First-principles data

rev-vdW-DF2 run on H transfer from adsorbed CH3OH to adsorbed acac, giving Hacac* + CH3O*, on Mo(321), Hacac: acetylacetone (enol), acac: acetylacetonate (remark: this method missed its lab check) finished: activation barrier with respect to the separately adsorbed reactants = 0.43 eV
rev-vdW-DF2 run on surface step CH2CHO* + O* → CH2CO* + OH* on the (0001) face of ruthenium (remark: this method missed its lab check) finished: activation barrier with respect to the separately adsorbed reactants = 1.39 eV